Simulation summary

Compound  Symmetry  System  Method  Theoretical energy band gap [eV]  measured
β-quartz GeO2  P6222  -  evGW0@r2SCAN  6.93  GeO2 (rutile, P42/mnm): band gap 4.68 eV
RuFeIr6  P4/mmm  -  PBEsol+DMFT  0.00  -
Ru2PtAl3  P4/mmm  at 10 GPa  HSE06  0.00  -
Mg3Y2Lu2Co2  C2/m  C2/m ordering, 42% unlike pairs  PBEsol  0.00  -